Calculations on diffusion of the Co self-interstitial along the coincidence interface of Si-terminated CoSi2(111) with N-terminated wurtzite AlN(000-1) (matched at 9:13 surface cells, rotated by 13.9°, AlN strained by 0.7% and 0.7%) with r2SCAN (remark: this method missed its lab check; an idealized interface) yield an energy of the defect at the boundary minus that of the same defect in bulk CoSi2 of 0.20 eV.